Relaxed structures from a DFT study of Ca on Ti's site at the I2 stacking fault on (0001) in Ti (P63/mmc)

They can include metastable forms and reference structures, such as a clean host or a free molecule. Learned potentials proposed many of the starting structures, and made any amorphous part.

A guest at one site (CaTi119, net moment 0.7 μB), relaxed in r2SCAN:
120
Lattice="8.8077 -5.0851 0 0 10.1703 0 -1.468 -0.8475 23.2781" pbc="T T T"
Ti 5.833 -3.368 2.264
Ti 4.404 -0.888 2.264
Ti 1.43 -0.827 2.263
Ti 7.373 -0.827 2.264
Ti -0.001 1.652 2.263
Ti 2.973 1.716 2.262
Ti 5.836 1.713 2.264
Ti 4.402 4.197 2.264
Ti 1.433 4.258 2.264
Ti 7.375 4.258 2.261
Ti 0 6.736 2.264
Ti 2.971 6.799 2.264
Ti 7.326 -2.535 4.543
Ti 2.946 0.006 4.542
Ti 5.871 -0.002 4.538
Ti 1.479 2.548 4.542
Ti 7.338 2.528 4.542
Ti 2.933 5.085 4.538
Ti 5.858 5.091 4.542
Ti 1.467 7.612 4.543
Ti 4.395 -2.541 4.633
Ti 4.407 2.545 4.635
Ti -0.003 5.076 4.633
Ti -0.003 -0.002 4.683
Ti 1.594 -0.924 6.81
Ti -0.003 1.842 6.81
Ti 7.207 4.161 6.809
Ti 5.944 -3.435 6.906
Ti 7.273 -0.867 6.903
Ti 4.419 -0.784 6.902
Ti 2.855 1.648 6.903
Ti 5.916 1.645 6.9
Ti 1.53 4.219 6.902
Ti 4.383 4.301 6.9
Ti 2.886 6.732 6.903
Ti -0.003 6.865 6.906
Ti 4.405 -2.545 9.198
Ca -0.004 -0.002 9.197
Ti 4.396 2.538 9.195
Ti -0.001 5.087 9.198
Ti 7.265 -2.441 9.288
Ti 3.063 -0.002 9.281
Ti 5.871 -0.005 9.279
Ti 7.279 2.421 9.284
Ti 1.53 2.654 9.281
Ti 2.931 5.087 9.279
Ti 5.736 5.093 9.284
Ti 1.519 7.512 9.288
Ti 2.936 -1.691 11.615
Ti 5.845 -1.696 11.626
Ti 7.359 0.829 11.622
Ti 4.424 0.869 11.624
Ti 0.004 3.388 11.615
Ti 2.965 3.397 11.624
Ti 5.877 3.393 11.616
Ti 1.454 5.91 11.626
Ti 4.398 5.958 11.622
Ti 7.275 -4.196 11.756
Ti 1.538 0.888 11.754
Ti 0.004 8.399 11.756
Ti 5.841 -3.368 13.99
Ti 1.481 -0.85 13.974
Ti 7.333 -0.862 13.958
Ti 4.398 -0.83 13.965
Ti 0.004 1.708 13.974
Ti 2.974 1.717 13.984
Ti 5.894 1.697 13.964
Ti 1.48 4.223 13.965
Ti 7.332 4.233 13.969
Ti 4.417 4.256 13.964
Ti 0.004 6.742 13.99
Ti 2.92 6.782 13.958
Ti 7.341 -4.246 16.31
Ti 2.941 -1.707 16.291
Ti 5.88 -1.683 16.298
Ti 7.338 0.834 16.297
Ti 1.483 0.856 16.308
Ti 4.403 0.854 16.298
Ti -0.008 3.4 16.291
Ti 2.941 3.386 16.298
Ti 5.88 3.395 16.292
Ti 1.483 5.934 16.298
Ti 4.391 5.938 16.297
Ti -0.007 8.481 16.31
Ti 5.872 -3.389 18.598
Ti 1.469 -0.846 18.594
Ti 4.404 -0.847 18.595
Ti 7.341 -0.848 18.618
Ti 0.002 1.696 18.594
Ti 2.938 1.696 18.624
Ti 5.874 1.696 18.595
Ti 1.469 4.237 18.595
Ti 4.406 4.239 18.595
Ti 7.34 4.238 18.62
Ti 0.001 6.78 18.598
Ti 2.936 6.781 18.618
Ti 7.34 -4.215 20.923
Ti 2.936 -1.672 20.919
Ti 5.853 -1.707 20.919
Ti 1.449 0.837 20.922
Ti 4.425 0.836 20.92
Ti 7.341 0.871 20.92
Ti 0.02 3.379 20.919
Ti 2.937 3.414 20.92
Ti 5.852 3.379 20.92
Ti 1.448 5.922 20.919
Ti 4.424 5.922 20.92
Ti 0.02 8.464 20.923
Ti 5.872 -3.391 23.244
Ti 1.467 -0.848 23.243
Ti 4.403 -0.848 23.239
Ti 7.339 -0.848 23.202
Ti -0.001 1.695 23.243
Ti 2.937 1.696 23.204
Ti 5.873 1.695 23.243
Ti 1.467 4.237 23.239
Ti 4.404 4.238 23.243
Ti 7.339 4.237 23.21
Ti -0.001 6.78 23.244
Ti 2.935 6.78 23.202

A guest at one site (CaTi119), relaxed in r2SCAN:
120
Lattice="8.8077 -5.0851 0 0 10.1703 0 -1.468 -0.8475 23.2781" pbc="T T T"
Ti 5.871 -3.39 2.235
Ti 1.458 -0.854 2.235
Ti 4.413 -0.855 2.236
Ti -0.011 1.69 2.235
Ti 5.882 1.69 2.235
Ti 1.466 4.249 2.236
Ti 4.405 4.249 2.235
Ti 0 6.78 2.235
Ti 7.344 -0.85 2.299
Ti 7.335 4.235 2.299
Ti 2.936 6.785 2.299
Ti 2.936 1.695 2.362
Ti 2.935 -0.131 4.518
Ti 1.354 2.607 4.518
Ti 4.515 2.607 4.519
Ti 7.319 -2.571 4.569
Ti 4.437 -2.547 4.569
Ti 0.041 0.024 4.568
Ti 5.829 0.023 4.568
Ti 7.359 2.514 4.57
Ti 2.935 5.036 4.568
Ti 0.013 5.116 4.569
Ti 5.857 5.116 4.57
Ti 1.433 7.624 4.569
Ti 5.871 -3.391 6.94
Ti 1.411 -0.929 6.933
Ti 4.458 -0.929 6.933
Ti 7.351 -0.856 6.911
Ti -0.099 1.686 6.933
Ca 2.934 1.694 6.885
Ti 5.968 1.687 6.933
Ti 7.326 4.23 6.912
Ti 1.425 4.325 6.933
Ti 4.445 4.325 6.933
Ti -0.001 6.779 6.94
Ti 2.934 6.794 6.911
Ti 4.393 -2.564 9.29
Ti 7.328 -2.528 9.29
Ti 2.939 -0.112 9.343
Ti 0.002 0.001 9.277
Ti 5.866 0.004 9.276
Ti 1.373 2.601 9.343
Ti 4.497 2.596 9.343
Ti 7.354 2.558 9.29
Ti -0.024 5.087 9.29
Ti 2.937 5.078 9.276
Ti 5.892 5.09 9.29
Ti 1.475 7.61 9.29
Ti 7.353 -4.227 11.628
Ti 2.937 -1.705 11.647
Ti 5.857 -1.689 11.619
Ti 1.466 0.846 11.615
Ti 4.408 0.846 11.625
Ti 7.329 0.859 11.628
Ti -0.008 3.396 11.647
Ti 2.937 3.394 11.625
Ti 5.882 3.396 11.638
Ti 1.466 5.917 11.619
Ti 4.408 5.917 11.628
Ti 0.016 8.481 11.628
Ti 5.873 -3.378 13.96
Ti 4.415 -0.851 13.968
Ti 1.469 -0.834 13.968
Ti 7.325 -0.848 13.965
Ti 0.012 1.689 13.968
Ti 2.927 1.69 13.959
Ti 5.872 1.706 13.968
Ti 1.47 4.249 13.968
Ti 4.414 4.232 13.968
Ti 7.337 4.236 13.965
Ti 0.011 6.775 13.96
Ti 2.928 6.768 13.965
Ti 7.341 -4.238 16.279
Ti 2.936 -1.697 16.282
Ti 5.873 -1.695 16.299
Ti 1.471 0.849 16.3
Ti 4.403 0.849 16.28
Ti 7.341 0.848 16.279
Ti -0.001 3.391 16.282
Ti 2.937 3.388 16.28
Ti 5.875 3.392 16.303
Ti 1.469 5.934 16.299
Ti 4.405 5.934 16.279
Ti 0.001 8.476 16.279
Ti 5.873 -3.409 18.594
Ti 1.469 -0.865 18.596
Ti 4.388 -0.838 18.594
Ti 7.357 -0.838 18.597
Ti -0.015 1.704 18.596
Ti 2.951 1.704 18.597
Ti 5.871 1.677 18.595
Ti 1.468 4.219 18.594
Ti 4.388 4.247 18.595
Ti 7.356 4.247 18.597
Ti -0.016 6.79 18.594
Ti 2.952 6.79 18.597
Ti 7.342 -4.236 20.922
Ti 2.934 -1.692 20.923
Ti 5.871 -1.695 20.889
Ti 1.467 0.847 20.898
Ti 4.403 0.848 20.922
Ti 7.34 0.848 20.92
Ti 0.001 3.387 20.923
Ti 2.936 3.389 20.922
Ti 5.872 3.39 20.89
Ti 1.467 5.932 20.889
Ti 4.405 5.932 20.92
Ti 0.003 8.476 20.922
Ti 5.872 -3.36 23.218
Ti 4.432 -0.864 23.217
Ti 7.314 -0.862 23.218
Ti 1.468 -0.812 23.228
Ti 0.031 1.677 23.228
Ti 2.905 1.677 23.227
Ti 5.872 1.725 23.219
Ti 4.43 4.223 23.219
Ti 7.312 4.221 23.217
Ti 1.468 4.27 23.217
Ti 0.026 6.765 23.218
Ti 2.91 6.765 23.218

A guest at one site (CaTi119), relaxed in r2SCAN:
120
Lattice="8.8077 -5.0851 0 0 10.1703 0 -1.468 -0.8475 23.2781" pbc="T T T"
Ti 0 0 0.032
Ti 1.558 -0.9 2.213
Ti 0 1.799 2.213
Ti 7.25 4.186 2.213
Ti 5.898 -3.405 2.256
Ti 4.425 -0.847 2.255
Ti 7.328 -0.83 2.255
Ti 2.909 1.68 2.256
Ti 5.862 1.676 2.255
Ti 4.382 4.238 2.255
Ti 1.479 4.255 2.255
Ti 0 6.81 2.256
Ti 2.946 6.761 2.255
Ti 4.403 -2.542 4.607
Ti 7.291 -2.461 4.583
Ca 0 0 4.634
Ti 3.03 0.001 4.583
Ti 5.871 0 4.584
Ti 4.404 2.543 4.607
Ti 7.292 2.459 4.583
Ti 1.516 2.624 4.583
Ti 0 5.084 4.607
Ti 2.935 5.085 4.584
Ti 5.776 5.086 4.583
Ti 1.514 7.545 4.583
Ti 5.927 -3.423 6.949
Ti 4.424 -0.82 6.95
Ti 7.304 -0.844 6.949
Ti 2.879 1.662 6.949
Ti 5.885 1.662 6.95
Ti 1.502 4.241 6.95
Ti 4.382 4.265 6.95
Ti 2.921 6.747 6.949
Ti -0.001 6.844 6.949
Ti 1.596 -0.922 6.991
Ti -0.001 1.843 6.991
Ti 7.21 4.163 6.991
Ti -0.001 -0.001 9.148
Ti 4.402 -2.542 9.246
Ti 4.404 2.543 9.246
Ti -0.001 5.083 9.246
Ti 7.334 -2.537 9.305
Ti 2.942 0 9.305
Ti 5.871 -0.001 9.314
Ti 1.471 2.547 9.305
Ti 7.336 2.536 9.305
Ti 2.935 5.085 9.314
Ti 5.864 5.085 9.305
Ti 1.47 7.62 9.305
Ti 7.352 -4.246 11.611
Ti 2.953 -1.705 11.633
Ti 5.866 -1.699 11.632
Ti 1.459 0.842 11.612
Ti 7.349 0.842 11.631
Ti 4.402 0.858 11.631
Ti -0.001 3.41 11.633
Ti 2.944 3.384 11.631
Ti 5.858 3.382 11.634
Ti 1.462 5.93 11.632
Ti 4.404 5.943 11.631
Ti -0.001 8.49 11.611
Ti 1.468 -0.847 13.949
Ti 0 1.695 13.949
Ti 5.879 -3.394 13.952
Ti 4.405 -0.847 13.959
Ti 7.342 -0.846 13.964
Ti 2.931 1.692 13.957
Ti 5.872 1.695 13.959
Ti 1.468 4.238 13.959
Ti 4.404 4.237 13.959
Ti 7.342 4.239 13.956
Ti 0 6.788 13.952
Ti 2.939 6.781 13.964
Ti 7.341 -4.23 16.281
Ti 2.934 -1.684 16.282
Ti 5.864 -1.701 16.281
Ti 1.46 0.843 16.278
Ti 4.412 0.845 16.282
Ti 7.341 0.857 16.281
Ti 0.008 3.383 16.282
Ti 2.938 3.399 16.282
Ti 5.868 3.388 16.284
Ti 1.459 5.929 16.281
Ti 4.413 5.929 16.281
Ti 0.007 8.473 16.281
Ti 5.875 -3.392 18.595
Ti 1.466 -0.848 18.596
Ti 4.404 -0.847 18.593
Ti 7.34 -0.847 18.574
Ti -0.002 1.694 18.596
Ti 2.935 1.694 18.574
Ti 5.872 1.698 18.596
Ti 1.468 4.238 18.593
Ti 4.406 4.237 18.596
Ti 7.34 4.238 18.585
Ti 0 6.784 18.595
Ti 2.937 6.78 18.574
Ti 7.34 -4.264 20.912
Ti 2.935 -1.714 20.902
Ti 5.889 -1.686 20.901
Ti 7.34 0.826 20.9
Ti 1.487 0.859 20.9
Ti 4.388 0.858 20.902
Ti -0.017 3.399 20.902
Ti 2.937 3.371 20.902
Ti 5.895 3.403 20.912
Ti 1.484 5.943 20.901
Ti 4.385 5.944 20.9
Ti -0.023 8.488 20.912
Ti 5.864 -3.384 23.199
Ti 1.478 -0.844 23.2
Ti 4.404 -0.847 23.195
Ti 7.34 -0.85 23.236
Ti 0.008 1.702 23.2
Ti 2.938 1.696 23.237
Ti 5.871 1.685 23.2
Ti 1.468 4.238 23.195
Ti 4.394 4.242 23.2
Ti 0.002 6.77 23.199
Ti 2.934 6.781 23.236

A guest at one site (CaTi119), relaxed in r2SCAN:
120
Lattice="8.8077 -5.0851 0 0 10.1703 0 -1.468 -0.8475 23.2781" pbc="T T T"
Ti 5.872 -3.39 2.284
Ti 1.422 -0.928 2.285
Ti 4.448 -0.928 2.285
Ti 7.339 -0.848 2.271
Ti -0.093 1.696 2.285
Ca 2.935 1.695 2.26
Ti 5.964 1.696 2.285
Ti 7.339 4.237 2.272
Ti 1.421 4.316 2.285
Ti 4.451 4.317 2.285
Ti 0 6.78 2.284
Ti 2.935 6.78 2.271
Ti 4.412 -2.564 4.615
Ti 7.317 -2.54 4.616
Ti 0.023 0.013 4.618
Ti 5.848 0.012 4.617
Ti 7.361 2.545 4.615
Ti -0.014 5.102 4.615
Ti 2.935 5.058 4.617
Ti 5.885 5.102 4.615
Ti 1.459 7.607 4.616
Ti 2.935 -0.104 4.664
Ti 1.377 2.594 4.664
Ti 4.493 2.594 4.664
Ti 7.342 -0.849 6.935
Ti 2.936 1.695 6.856
Ti 7.336 4.235 6.934
Ti 2.935 6.783 6.935
Ti 5.871 -3.391 6.959
Ti 1.455 -0.855 6.953
Ti 4.415 -0.855 6.953
Ti -0.013 1.688 6.953
Ti 5.883 1.687 6.952
Ti 1.467 4.251 6.953
Ti 4.402 4.251 6.952
Ti -0.001 6.78 6.959
Ti 4.404 -2.543 9.279
Ti 7.335 -2.538 9.279
Ti -0.007 -0.004 9.283
Ti 2.932 0.013 9.269
Ti 5.881 -0.01 9.283
Ti 1.478 2.532 9.269
Ti 4.396 2.538 9.269
Ti 7.336 2.547 9.279
Ti 0 5.086 9.279
Ti 2.932 5.098 9.283
Ti 5.874 5.08 9.279
Ti 1.469 7.622 9.279
Ti 7.34 -4.238 11.617
Ti 2.936 -1.691 11.611
Ti 5.874 -1.694 11.634
Ti 1.471 0.849 11.625
Ti 4.402 0.85 11.607
Ti 7.341 0.846 11.617
Ti 0.004 3.388 11.611
Ti 2.937 3.387 11.607
Ti 5.87 3.389 11.628
Ti 1.47 5.934 11.634
Ti 4.404 5.934 11.617
Ti -0.001 8.476 11.617
Ti 4.388 -0.837 13.949
Ti 5.871 1.676 13.949
Ti 1.47 4.219 13.949
Ti 4.387 4.246 13.949
Ti 5.873 -3.409 13.953
Ti 1.469 -0.863 13.951
Ti 7.359 -0.839 13.953
Ti -0.013 1.704 13.951
Ti 2.952 1.704 13.95
Ti 7.355 4.246 13.952
Ti -0.015 6.791 13.953
Ti 2.953 6.793 13.953
Ti 7.343 -4.236 16.286
Ti 2.935 -1.692 16.285
Ti 5.871 -1.695 16.253
Ti 1.469 0.848 16.263
Ti 4.403 0.849 16.284
Ti 7.34 0.849 16.283
Ti 0.002 3.388 16.285
Ti 2.937 3.389 16.284
Ti 5.872 3.39 16.253
Ti 1.468 5.932 16.253
Ti 4.405 5.932 16.283
Ti 0.003 8.477 16.286
Ti 5.872 -3.362 18.58
Ti 4.431 -0.862 18.577
Ti 7.316 -0.861 18.579
Ti 1.468 -0.814 18.589
Ti 0.029 1.678 18.589
Ti 2.907 1.678 18.588
Ti 5.872 1.723 18.579
Ti 4.428 4.224 18.579
Ti 7.313 4.222 18.577
Ti 1.469 4.268 18.577
Ti 0.024 6.767 18.58
Ti 2.913 6.766 18.579
Ti 7.329 -4.242 20.878
Ti 2.945 -1.702 20.877
Ti 5.875 -1.697 20.933
Ti 4.415 0.843 20.877
Ti 7.34 0.848 20.874
Ti -0.002 3.402 20.877
Ti 2.938 3.402 20.877
Ti 5.869 3.388 20.933
Ti 1.468 5.937 20.933
Ti 4.404 5.933 20.874
Ti -0.009 8.468 20.878
Ti 1.469 0.848 21.002
Ti 2.963 -3.398 23.211
Ti 5.852 -3.41 23.211
Ti 1.468 -0.972 23.163
Ti -1.428 -0.825 23.211
Ti 4.364 -0.824 23.211
Ti 5.892 1.675 23.211
Ti -0.108 1.757 23.163
Ti 3.043 1.757 23.163
Ti 1.468 4.191 23.211
Ti -1.461 4.265 23.211
Ti 4.397 4.264 23.211
Ti -0.027 6.773 23.211

A guest at one site (CaTi119), relaxed in r2SCAN:
120
Lattice="8.8077 -5.0851 0 0 10.1703 0 -1.468 -0.8475 23.2781" pbc="T T T"
Ti 5.906 -3.41 2.304
Ti 1.569 -0.906 2.35
Ti 4.424 -0.835 2.303
Ti 7.319 -0.836 2.303
Ti 2.901 1.675 2.303
Ti 5.872 1.671 2.303
Ti 0 1.812 2.35
Ti 1.489 4.249 2.303
Ti 4.384 4.25 2.303
Ti 7.239 4.179 2.35
Ti 0 6.82 2.304
Ti 2.935 6.756 2.303
Ti -0.001 -0.001 4.515
Ti 4.4 -2.541 4.583
Ti 7.329 -2.535 4.632
Ti 2.947 0.005 4.632
Ti 5.871 0 4.636
Ti 1.478 2.55 4.632
Ti 4.406 2.544 4.584
Ti 7.337 2.53 4.632
Ti -0.001 5.081 4.583
Ti 2.935 5.085 4.636
Ti 5.86 5.089 4.632
Ti 1.469 7.615 4.632
Ti 5.848 -3.377 6.942
Ti 4.404 -0.873 6.94
Ti 1.442 -0.833 6.932
Ti 7.36 -0.834 6.941
Ti -0.001 1.665 6.932
Ti 2.958 1.708 6.942
Ti 5.848 1.706 6.941
Ti 4.401 4.212 6.941
Ti 1.446 4.251 6.94
Ti 7.364 4.252 6.933
Ti -0.001 6.753 6.942
Ti 2.957 6.791 6.941
Ti 4.405 -2.544 9.283
Ti 7.34 -2.545 9.262
Ti -0.001 0 9.272
Ti 2.933 -0.002 9.261
Ti 5.87 -0.001 9.266
Ti 1.465 2.541 9.261
Ti 4.402 2.542 9.284
Ti 7.339 2.543 9.262
Ti -0.001 5.086 9.283
Ti 2.935 5.084 9.266
Ti 5.872 5.084 9.262
Ti 1.466 7.629 9.262
Ti 7.337 -4.233 11.611
Ti 2.933 -1.689 11.611
Ti 5.874 -1.695 11.613
Ti 1.469 0.848 11.609
Ti 4.407 0.841 11.613
Ti 7.336 0.854 11.612
Ti 0.004 3.385 11.611
Ti 2.932 3.396 11.613
Ti 5.873 3.391 11.613
Ti 1.469 5.934 11.613
Ti 4.408 5.926 11.612
Ti 0.003 8.47 11.611
Ti 5.876 -3.392 13.948
Ti 1.466 -0.848 13.947
Ti 4.405 -0.848 13.946
Ti 7.341 -0.845 13.934
Ti -0.002 1.694 13.947
Ti 2.935 1.695 13.934
Ti 5.872 1.698 13.948
Ti 1.468 4.239 13.946
Ti 4.407 4.236 13.948
Ti 7.341 4.238 13.943
Ti 0 6.785 13.948
Ti 2.938 6.78 13.934
Ti 7.341 -4.264 16.276
Ti 2.936 -1.714 16.265
Ti 5.89 -1.686 16.265
Ti 7.34 0.826 16.263
Ti 1.488 0.859 16.263
Ti 4.388 0.858 16.265
Ti -0.016 3.399 16.265
Ti 2.937 3.371 16.265
Ti 5.896 3.404 16.275
Ti 1.485 5.943 16.265
Ti 4.385 5.944 16.263
Ti -0.023 8.489 16.276
Ti 5.863 -3.383 18.558
Ti 7.34 -0.85 18.602
Ti 1.478 -0.843 18.558
Ti 4.404 -0.847 18.554
Ti 0.009 1.702 18.558
Ti 2.939 1.697 18.603
Ti 5.871 1.684 18.558
Ti 1.469 4.238 18.554
Ti 4.394 4.242 18.558
Ti 0.002 6.769 18.558
Ti 2.934 6.782 18.602
Ti 7.34 4.238 18.676
Ti 7.34 -4.122 20.85
Ti 0.1 8.418 20.85
Ti 2.957 -1.684 20.894
Ti 5.853 -1.682 20.894
Ti 1.434 0.828 20.894
Ti 4.402 0.825 20.894
Ti 7.34 0.886 20.895
Ti 5.773 3.333 20.85
Ti 0.02 3.403 20.894
Ti 2.915 3.4 20.894
Ti 1.47 5.91 20.894
Ti 4.438 5.914 20.895
Ti 5.827 -3.31 23.233
Ti 1.56 -0.849 23.234
Ti 4.404 -0.847 23.235
Ti 7.34 -0.847 23.235
Ti 5.825 1.616 23.233
Ti 2.936 1.695 23.235
Ti 0.045 1.776 23.234
Ti 1.468 4.237 23.235
Ti 4.312 4.236 23.233
Ca 7.34 4.238 23.238
Ti 0.047 6.701 23.233
Ti 2.936 6.78 23.235
